Computed values

SnSc2GeO7 (Cm); DFT (PBEsol); lowest zone-centre optic mode frequency (negative when imaginary) 39.84 cm-1; average ε_∞ 3.973; isotropically averaged refractive index n(λ → ∞) 1.993
PdV2AsS4 (P-3m1); PET-MAD-S 1.6 (machine-learned potential); lowest zone-centre optic mode frequency (negative when imaginary) 32.41 cm-1
Nb2TiPtS8 (P3m1), +2.4% biaxial strain in the (0001) plane, other dimensions held; r²SCAN+D3(BJ); lowest zone-centre optic mode frequency (negative when imaginary) 19.80 cm-1
Pt3NiLa4Si4 (C2); MACE-MPA-0 (machine-learned potential); lowest zone-centre optic mode frequency (negative when imaginary) 58.36 cm-1
PbGeTeO6 (P312); DFT (PBEsol); lowest zone-centre optic mode frequency (negative when imaginary) 78.67 cm-1; average ε_∞ 4.530; isotropically averaged refractive index n(λ → ∞) 2.128; birefringence Δn (n_e − n_o) -0.019
CuRu3Y2 (R-3m); DFT (PBEsol); lowest zone-centre optic mode frequency (negative when imaginary) 88.70 cm-1; phonon-limited basal-plane resistivity at room temperature 50.80 μΩ cm; phonon-induced electrical resistivity in the c direction at room temperature 84.09 μΩ cm; electron-phonon coupling strength λ 0.809; electron mean free path at room temperature 2.589 nm
NbBiBa2O6 (R-3), +2% biaxial strain in the (0001) plane, other dimensions held; r2SCAN meta-GGA; lowest zone-centre optic mode frequency (negative when imaginary) -109.4 cm-1; average ε_∞ 5.488; isotropically averaged refractive index n(λ → ∞) 2.343; birefringence Δn (n_e − n_o) -0.027
KLaSe2 (P63/mmc); r²SCAN+D3(BJ)-ATM; lowest zone-centre optic mode frequency (negative when imaginary) 32.38 cm-1; average ε_∞ 4.835; isotropically averaged refractive index n(λ → ∞) 2.199; birefringence Δn (n_e − n_o) -0.276
AgNi3Co2 (P4/mmm), -0.75% biaxial strain in the (001) plane; EAM (force field); lowest zone-centre optic mode frequency (negative when imaginary) 71.49 cm-1
RhV (Cmmm); HISS; lowest zone-centre optic mode frequency (negative when imaginary) 162.6 cm-1
tetragonal Pt2Si, +1.8% shear strain between [110] and [001]; DFT (PBEsol); lowest zone-centre optic mode frequency (negative when imaginary) 136.6 cm-1
Zn2Ni2MoTi (P-3m1); DFT (PBEsol); lowest zone-centre optic mode frequency (negative when imaginary) 97.42 cm-1; phonon-limited basal-plane resistivity at room temperature 31.11 μΩ cm; phonon-induced electrical resistivity in the c direction at room temperature 22.06 μΩ cm; electron-phonon coupling strength λ 0.260; electron mean free path at room temperature 6.549 nm
MAX-phase GaV2C, +3% biaxial strain in the (0001) plane; DFT (PBEsol); lowest zone-centre optic mode frequency (negative when imaginary) 99.96 cm-1
KBr2 (C2/m), +1.5% biaxial strain in the (100) plane; DFT (PBEsol); lowest zone-centre optic mode frequency (negative when imaginary) 27.72 cm-1
AlIn4AsP4 (R3m); PET-MAD-S 1.6+D3(BJ) (machine-learned potential); lowest zone-centre optic mode frequency (negative when imaginary) 36.33 cm-1; Tr(κ_L)/3 at room temperature 22.64 W/m-K; 300 K lattice thermal conductivity (LTC) transverse to the c axis 26.22 W/m-K; c-axis phonon thermal conductivity κ_ph at room temperature 15.48 W/m-K; average lattice thermal conductivity of the isotopically pure crystal at room temperature 22.70 W/m-K
SnPdSb2 (Cmmm); PET-MAD-S 1.6 (machine-learned potential); lowest zone-centre optic mode frequency (negative when imaginary) 33.40 cm-1